Calculated properties

K3Ag3P2 in R-3m, No. 166 by MACE-MPA-0 (machine-learned potential) → volume 27.3 Å3/atom
HfAuCu4 in F-43m, No. 216, under 4 GPa pressure by PET-OMat-S (machine-learned potential) → lowest zone-center optical phonon frequency (negative if imaginary) 106.1 1/cm